1. triclinic Ag16Mg7SnGe8Se32 (P1): HSEsol volume 25.2 Å³ per atom
2. orthorhombic Mn4Pd (Immm): r2SCAN meta-GGA volume 14.8 Å³ per atom